Calculated properties

wurtzite CdO | SevenNet-0 (machine-learned potential) | bulk modulus: 87 GPa; vs expt.: CdO (halite, Fm-3m): bulk modulus = 148 GPa (static compression)
InGa3AlSb5 (space group R3m), ε_biax = -2% in the (0001) plane | revTPSS | energy relative to the unstrained cell: 8.359 meV/atom | mean in-plane stress, positive in tension: -2.244 GPa
In2O3 (space group R-3), +5.4% shear strain between [0001] and [11-20] | HSE06@PBE | calculated smallest direct gap: 2.639 eV; vs expt.: unstrained In2O3 (cubic, Ia-3): band gap = 2.8 eV
Ga6PAs5 (space group P3m1), +2.4% biaxial strain in the (10-10) plane, other dimensions held | PET-OMAD-S+D3(BJ) (machine-learned potential) | energy relative to the unstrained cell: 12.64 meV/atom | mean in-plane stress, positive in tension: 3.724 GPa
InGa3Se4 (space group Cm) | PBE+D3 | electron effective mass: 0.10 electron masses
VPt2Si3 (space group Pmc2_1) | optB88-vdW | density of states within about 0.4 eV of the Fermi level: 0.329 states/eV per atom
Hf2Zr3Ti3N8 (space group P2/m), -4.5% biaxial strain in (001), no Poisson relaxation | vdW-DF-cx | density of states within about 0.4 eV of the Fermi level: 0.308 states/eV per atom | energy relative to the unstrained cell: 115.0 meV/atom | mean in-plane stress, positive in tension: -42.71 GPa
PtNi2Al3 (space group Fmm2), -2.4% uniaxial strain along [100] | EAM (force field) | energy relative to the unstrained cell: 3.333 meV/atom | uniaxial stress, positive in tension: -3.118 GPa